When Pt4 Rh1 Ti5 in P4/mmm is calculated with r2SCAN, the density of states at the Fermi level with spin-orbit coupling is 0.66 per eV per atom and the cohesive energy including spin-orbit coupling is 5.84 eV atom⁻¹.
When HfNbGe in Pnma is calculated with r2SCAN, the density of states at the Fermi level with spin-orbit coupling is 0.47 per eV per atom.
We ran r2SCAN on Pt1 Rh1 Sr1 in Imma and found that its density of states at the Fermi level with spin-orbit coupling is 0.53 per eV per atom.
We ran r2SCAN on Nb4 Ta1 W3 in Pmna and found that its density of states at the Fermi level with spin-orbit coupling is 0.91 per eV per atom and its cohesive energy including spin-orbit coupling is 6.99 eV atom⁻¹.
We ran r2SCAN+rVV10 on Br8 Tl2 U1 in C2/m and found that its density of states at the Fermi level with spin-orbit coupling is 0.18 per eV per atom.
When Dy1 Pt2 Si2 in P4/nmm is calculated with r2SCAN, the density of states at the Fermi level with spin-orbit coupling is 0.45 per eV per atom.
We ran r2SCAN on Ag5 Au5 Zn2 in C2/m and found that its density of states at the Fermi level with spin-orbit coupling is 0.26 per eV per atom.
We ran r2SCAN on PdPt4Zn in P-1 and found that its density of states at the Fermi level with spin-orbit coupling is 1.05 per eV per atom.
We ran r2SCAN on ScFePt6 in P4/mmm and found that its density of states at the Fermi level with spin-orbit coupling is 0.65 per eV per atom and its cohesive energy including spin-orbit coupling is 5.61 eV atom⁻¹.
We ran r2SCAN+rVV10 on Ir4InBi12 in Im-3 and found that its density of states at the Fermi level with spin-orbit coupling is 0.34 per eV per atom.
When KHg2F8 in P-1 is calculated with r2SCAN, the density of states at the Fermi level with spin-orbit coupling is 0.36 per eV per atom.
When Pa2AsN2 in P-3m1 is calculated with r2SCAN, the density of states at the Fermi level with spin-orbit coupling is 0.46 per eV per atom.